Simulation summary

With HSE06-D3//r2SCAN+rVV10, we obtain for atomic F adsorbed on aminated monoclinic HfO2(001), with 3.8 bridging NH2 and 3.8 bridging OH per nm² (coverage 0.95 per nm²) (remark: not checked against measurements; the surface is metastable, as it has a lower form; a bond of the surface opens) an adsorption energy (negative if bound) of -2.90 eV and an adsorption energy per half F₂ molecule consumed, free F₂ as reference of -2.13 eV.
With r2SCAN+rVV10//rev-vdW-DF2, we obtain for Al(iPr-amd)(C2H5)2 adsorbed on Al/Ni-terminated NiAl(110) (iPr-amd: N,N'-diisopropylacetamidinate) (remark: the same calculation in rev-vdW-DF2 missed its lab check) an adsorption energy E_ads (negative = bound) of -0.99 eV and a formation energy relative to Al(s), CH₄(g), NH₃(g) and H₂(g) of 8.41 eV.
With RPBE//rev-vdW-DF2, we obtain for Ti(CH3CH(CH3)O)4 adsorbed on Si-terminated C54-TiSi2(111) precovered with 17.6 Ti per nm² (1.82 nm² cell) (remark: the same calculation in rev-vdW-DF2 missed its lab check on clean surfaces; an adsorbed state may be short-lived) an adsorption energy E_ads (negative = bound) of -2.04 eV and a weakening of adsorption relative to the clean surface (positive if weaker) of -2.58 eV.
With ωB97M-V//r2SCAN+rVV10, we obtain for atomic F adsorbed on amorphous SiO2 with 4.1 F per nm² (coverage 0.69 per nm²) (remark: not checked against measurements; one small patch, and a learned potential made the glass; the surface is metastable, as it has a lower form; a bond of the surface opens) an adsorption energy (negative if bound) of -1.45 eV and an adsorption energy per half F₂ molecule consumed, free F₂ as reference of -0.63 eV.
With rev-vdW-DF2//r2SCAN+rVV10, we obtain for SiH3(NEt2) adsorbed on bare Ge(100), with buckled dimers (p(2×2)) (coverage 0.78 per nm², intact) (remark: the same calculation in r2SCAN+rVV10 missed its lab check) an adsorption energy (negative if bound) of -1.12 eV.
With rev-vdW-DF2//r2SCAN+rVV10, we obtain for In(acac)3 adsorbed on amorphous InGaZnO4 with 6.9 OH per nm² (coverage 0.43 per nm², intact) (remark: not checked against measurements; partly dissociated, with a bond stretched by over 18%; one small patch, and a learned potential made the glass; the surface is metastable, as it has a lower form; a bond of the surface opens) an adsorption energy (negative if bound) of -1.68 eV.
Calculations on benzene adsorbed on β-Si3N4(0001) with 6.0 NH2 and 6.0 NH per nm² (coverage 0.67 per nm², intact) with r2SCAN+rVV10 (remark: not checked against measurements) yield an adsorption energy (negative if bound) of -0.37 eV.
With RPBE-D3//r2SCAN+rVV10, we obtain for TiCp(OMe)3 adsorbed on hydroxylated α-Al2O3(0001), with 15.3 bridging OH per nm² (coverage 0.73 per nm², intact) (remark: not checked against measurements) an adsorption energy (negative if bound) of -1.08 eV.